Computed values

adsorbed Co monomer on Cu(100) stretched biaxially by 3%
functional: r²SCAN+rVV10
remark: this method missed its lab check on metal adatoms
atomic adsorption energy with respect to the isolated atom (negative means binding): -3.478 eV

isolated Ru adatom on one Nb layer pseudomorphic with Ta(110)
functional: RPBE
remark: the same calculation in r2SCAN+rVV10 missed its lab check on metal adatoms; the added element's arrangement is assumed
atomic adsorption energy with respect to the isolated atom (negative means binding): -5.853 eV

individual platinum atom adsorbed on Si(111) whose outermost atoms are each terminated by one hydrogen atom
functional: HSE06+D3(BJ)//r²SCAN+rVV10
remark: the same calculation in r2SCAN+rVV10 missed its lab check on metal adatoms; it lies within the top layers, so is no ordinary adatom
atomic adsorption energy with respect to the isolated atom (negative means binding): -4.627 eV

Mo/W(110) (single adatom, 1.5% biaxial compression)
functional: PBEsol
remark: the same calculation in r2SCAN+rVV10 missed its lab check on metal adatoms
atomic adsorption energy with respect to the isolated atom (negative means binding): -6.193 eV

single chlorine adatom on a bare TiN(100) surface
functional: r²SCAN+rVV10
remark: not checked against measurements; the program warned about an electronic state
atomic adsorption energy with respect to the isolated atom (negative means binding): -4.177 eV

Mo monomer on Ru(0001) with a quarter of the first-layer atoms replaced by Ag
functional: RPBE
remark: the same calculation in r2SCAN+rVV10 missed its lab check on metal adatoms; the added element's arrangement is assumed
atomic adsorption energy with respect to the isolated atom (negative means binding): -5.127 eV

single Ir adatom on a pseudomorphic Cu monolayer on Ir(111)
functional: PBEsol
remark: the same calculation in r2SCAN+rVV10 missed its lab check on metal adatoms; the added element's arrangement is assumed
atomic adsorption energy with respect to the isolated atom (negative means binding): -5.329 eV